Simulation summary

At the optB88-vdW level, cubic NiO shows a TO phonon at Γ of 350 cm⁻¹. When NiO (Fm-3m) is measured, the zone-centre TO phonon is 400 cm⁻¹ (298 K, green NiO, infrared).